Calculated properties

* PaSm2K2Se6 (C2/m): r2SCAN+rVV10 local magnetic moment on Pa excluding 4f moments 0.96 μB
* CrDyO4 (I4_122): r2SCAN+U local magnetic moment on Cr excluding 4f moments 0.80 μB
* NpPmO4 (P4/mbm): r2SCAN local magnetic moment on Np excluding 4f moments 1.82 μB, local magnetic moment on O excluding 4f moments -0.05 μB
* Ho5Rh3 (P63/mcm): r2SCAN local magnetic moment on Rh excluding 4f moments 0.03 μB
* CoHo6Te2 (P-62m): r2SCAN+rVV10 local magnetic moment on Co excluding 4f moments 0.97 μB
* TiSmGe (I4/mmm): r2SCAN local magnetic moment on Sm excluding 4f moments 0.24 μB, local magnetic moment on Ti excluding 4f moments 1.03 μB, local magnetic moment on Ge excluding 4f moments -0.09 μB
* TbCu(SO4)(OH)3 (Pnma): r2SCAN local magnetic moment on Cu excluding 4f moments 0.70 μB
* Mn23Tm6 (Fm-3m): r2SCAN local magnetic moment on Tm excluding 4f moments 0.13 μB
* TmCrO4 (I4122): r2SCAN+U local magnetic moment on Cr excluding 4f moments 0.81 μB
* PuTm2Rb3S6 (C2/m): r2SCAN+rVV10 local magnetic moment on Pu excluding 4f moments 4.72 μB
* C12H18Dy2N2NiO20 (P-1): r2SCAN+U+rVV10 local magnetic moment on Ni excluding 4f moments 1.69 μB
* ReErSr2O6 (Fm-3m): r2SCAN local magnetic moment on Re excluding 4f moments 0.91 μB, local magnetic moment on O excluding 4f moments 0.03 μB